First-principles data

CsSbH2Br8 (space group P-1, no. 2); r2SCAN+rVV10; volume per atom: 32.3 Å3/atom
Ba6Pt2AsI3 (space group C2/m); r2SCAN+rVV10; volume per atom: 39.1 Å3/atom